{"formula": "Hf3Pb", "sg": "Pm-3n", "xc": "SOGGA", "remark": "without LO-TO splitting", "highest-frequency Γ mode without LO–TO splitting [1/cm]": 207}
{"formula": "V2SSe3", "sg": "Pmm2", "xc": "DFT-LDA", "magnetic moment per atom [Bohr magnetons per atom]": 0.26}